Calculated properties

GaMoO$_3$ (space group P6$_3$/mmc) by r2SCAN+U -> B$_0$ 211 GPa
Cu$_2$RuO$_6$ (space group P321) by r2SCAN -> E$_f$ -0.65 eV per atom
La2TbTiO6 (space group P-62m) by r2SCAN+U -> E$_f$ -3.66 eV per atom
Ti$_7$Tc$_3$O$_{20}$ (space group I4$_1$md) by r2SCAN+U -> modulus of rigidity 109 GPa, Young's modulus 284 GPa
RhSCl (space group F$\bar{4}$3m) by r2SCAN -> theoretical density 4.47 g cm⁻³, E$_{hull}$ (compound itself excluded from the hull) 19 meV per atom, atomisation energy per atom 3.98 eV per atom
CuMgOF2 (space group P1) by r2SCAN -> average volume per atom 10.6 Å3/atom
Mn7Sn (space group Amm2) by r2SCAN -> E$_f$ 0.00 eV per atom
TaCo$_3$B$_2$ (space group P6$_3$/mmc) by r2SCAN -> B$_0$ 297 GPa
Zr$_3$FeCo$_2$N (space group Fd$\bar{3}$m) by r2SCAN -> average volume per atom 14.6 Å3/atom
Hg$_2$SeS$_4$ (space group C2) by r2SCAN -> theoretical density 5.48 g cm⁻³, E$_{hull}$ (compound itself excluded from the hull) 65 meV per atom, atomisation energy per atom 2.24 eV per atom
Cu$_2$Hg$_2$O$_5$ (space group P2/c) by r2SCAN+rVV10 -> E$_f$ -0.42 eV per atom
ScRu$_3$Au (space group Pbcm) by r2SCAN -> E$_f$ -0.29 eV per atom
SrRuO$_4$ (space group P2$_1$/c) by r2SCAN -> largest site-resolved magnetic moment 0.79 μ_B, μ_0M_s 0.00 T, FM stabilisation energy against the most favourable competing order -11.1 meV per magnetic atom
Hf$_4$Mo$_4$N$_3$ (space group P4/mmm) by r2SCAN -> net magnetization 0.00 μB per atom
Ta$_3$WMn$_4$ (space group Im$\bar{3}$m) by r2SCAN -> calculated VBM–CBM gap 0.00 eV
Mn$_3$WO$_6$ (space group Ia$\bar{3}$) by r2SCAN+U (remark: the magnetic order is undecided) -> net magnetization 0.50 μB per atom